Computed values

B3LYP-D4/C-PCM predicts that the aqueous cleavage of the Si-N bond of Si(NH2)3-NH2 (a cluster model of silicon nitride) by OH⁻ (3 further explicit waters, etchant at 1 mol/L, associative path) (remark: this method missed its lab check; ωB97M-V's Si-N barriers are far below those from measured etch rates) has a Gibbs energy rise at 25 °C (between the two points that set ωB97M-V's barrier) of 82.5 kJ/mol.
B3LYP-D4/C-PCM gives NH2O⁻-induced splitting of Si(OH)2F-OSiH3 (SiO2 model cluster) at its Si–O bond under aqueous conditions (3 additional explicit water molecules, 1 M etchant, associative mechanism) (remark: this method missed its lab check) a Gibbs energy rise at 25 °C (between the two points that set ωB97M-V's barrier) of 76.4 kJ/mol.
B3LYP-D4/C-PCM gives the aqueous cleavage of the Si-O bond of SiF2-O in the ring SiF2O(SiH2O)2 (a cluster model of strained SiO2) by HF with H3O⁺ (3 additional explicit water molecules, 1 M preassociated etchant, associative pathway) (remark: this method missed its lab check) a Gibbs energy rise at 25 °C (between the two points that set ωB97M-V's barrier) of 58.6 kJ/mol.
B3LYP-D4/C-PCM gives the Si(OH)3-NHSiF3 + H3PO4 reaction in water (Si–N bond breaking, silicon nitride cluster model) (3 additional explicit water molecules, 1 M etchant, associative mechanism) (remark: this method missed its lab check; ωB97M-V's Si-N barriers are far below those from measured etch rates) a Gibbs energy rise at 25 °C (between the two points that set ωB97M-V's barrier) of 64.3 kJ/mol.
B3LYP-D4/C-PCM predicts that the reaction of HBr with Ga(OH)2(H2O)–SbH2 (model compound for GaSb) that cleaves the Ga–Sb linkage in aqueous solution (reactants plus 3 explicit H2O, preformed etchant complex conc. 1 M, direct non-adduct route) (remark: this method missed its lab check; a lower path may exist; the metal has fewer neighbors than in many solids, so may react far more easily than its film; the metal may hold too few waters; ωB97M-V's barriers on metals are below measured ones) has a Gibbs energy rise at 25 °C (between the two points that set ωB97M-V's barrier) of 81.7 kJ/mol.
B3LYP-D4/C-PCM gives the bond-cleaving attack of HF, accompanied by H3PO4, on the Si–N bond of the Si3N4 cluster model Si(NH2)3-N(SiH3)2 in water (3 additional explicit water molecules, 1 M preassociated etchant, associative pathway) (remark: this method missed its lab check; probably overstates the barrier, as another protonated group would leave first; ωB97M-V's Si-N barriers are far below those from measured etch rates) a Gibbs energy rise at 25 °C (between the two points that set ωB97M-V's barrier) of 119.6 kJ/mol.
B3LYP-D4/C-PCM predicts that the aqueous cleavage of the Sn-O bond of Sn(OH)3-OSn(OH)3 (a cluster model of SnO2) by HF with H3O⁺ (3 further explicit waters, etchant at 1 mol/L, its parts already together, a path on which the metal first binds the new group) (remark: this method missed its lab check; the metal has fewer neighbors than in many solids, so may react far more easily than its film; the metal may hold too few waters; ωB97M-V's barriers on metals are below measured ones; forms with a further bridge, which can be much lower, were left out) has a Gibbs energy rise at 25 °C (between the two points that set ωB97M-V's barrier) of 47.6 kJ/mol.
B3LYP-D4/C-PCM gives the aqueous cleavage of the Si-O bond of Si(OH)2-O in the ring Si(OH)2O(Si(OH)2O) (a cluster model of strained SiO2) by HF2⁻ (3 further explicit waters, etchant at 1 mol/L, associative path) (remark: this method missed its lab check) a Gibbs energy rise at 25 °C (between the two points that set ωB97M-V's barrier) of 29.0 kJ/mol.
B3LYP-D4/C-PCM predicts that the aqueous cleavage of the Si-N bond of Si(OSi(OH)3)(OH)2-NHSiH3 (a cluster model of nitride with silica on it) by water (associative mechanism, in pure water, 3 extra water molecules treated explicitly) (remark: this method missed its lab check; ωB97M-V's Si-N barriers are far below those from measured etch rates) has a Gibbs energy rise at 25 °C (between the two points that set ωB97M-V's barrier) of 66.0 kJ/mol.
B3LYP-D4/C-PCM predicts that the breaking of the Si-N bond by HF2⁻(aq) in SiN_x modeled as the cluster Si(NH2)2(OH)-NHSiH3 (3 additional explicit water molecules, 1 M etchant, associative mechanism) (remark: this method missed its lab check; probably overstates the barrier, as another protonated group would leave first; ωB97M-V's Si-N barriers are far below those from measured etch rates) has a Gibbs energy rise at 25 °C (between the two points that set ωB97M-V's barrier) of 73.4 kJ/mol.
B3LYP-D4/C-PCM gives the aqueous cleavage of the Si-Si bond of SiH2(OH)-SiH2PH2 (a cluster model of phosphorus-doped silicon) by HF2⁻ (3 additional explicit water molecules, 1 M etchant, associative mechanism) (remark: this method missed its lab check) a Gibbs energy rise at 25 °C (between the two points that set ωB97M-V's barrier) of 83.1 kJ/mol.
B3LYP-D4/C-PCM predicts that the cleavage of the Sn–O bond in the tin-oxo resist model cluster Sn(OH)3-OSn(OH)2CH3 by aqueous HF (plus 3 explicit H2O, etchant conc. 1 M, route beginning with attachment of the incoming group to the metal) (remark: this method missed its lab check; rough, as its top isn't a saddle; the metal has fewer neighbors than in many solids, so may react far more easily than its film; the metal may hold too few waters; ωB97M-V's barriers on metals are below measured ones; forms with a further bridge, which can be much lower, were left out) has a Gibbs energy rise at 25 °C (between the two points that set ωB97M-V's barrier) of 24.5 kJ/mol.
B3LYP-D4/C-PCM predicts that the aqueous cleavage of the Si-Ge bond of Si(OH)3-GeH3 (a cluster model of SiGe) by HF (3 further explicit waters, etchant at 1 mol/L, associative path) (remark: this method missed its lab check; ωB97M-V's barriers for Ge and SiGe are far above those from measured etch rates) has a Gibbs energy rise at 25 °C (between the two points that set ωB97M-V's barrier) of 67.7 kJ/mol.
B3LYP-D4/C-PCM predicts that OH⁻-induced splitting of Si(OH)3-OSiH3 (SiO2 model cluster) at its Si–O bond under aqueous conditions (4 additional explicit water molecules, 1 M etchant, associative mechanism) (remark: this method missed its lab check) has a Gibbs energy rise at 25 °C (between the two points that set ωB97M-V's barrier) of 77.8 kJ/mol.
B3LYP-D4/C-PCM predicts that the aqueous cleavage of the Si-O bond of Si(CH3)3-OSi(OH)3 (a cluster model of a silylated oxide or low-k film) by HF with H3O⁺ (reactants plus 3 explicit H2O, preformed etchant complex conc. 1 M, direct non-adduct route) (remark: this method missed its lab check) has a Gibbs energy rise at 25 °C (between the two points that set ωB97M-V's barrier) of 102.1 kJ/mol.
B3LYP-D4/C-PCM predicts that the aqueous oxidation of the Si-Si bond of Si(SiH3)F2-SiH3 (a cluster model of silicon) by HOCl (3 further explicit waters, etchant at 1 mol/L, multistep oxidation) (remark: this method missed its lab check) has a Gibbs energy rise at 25 °C (between the two points that set ωB97M-V's barrier) of 41.8 kJ/mol.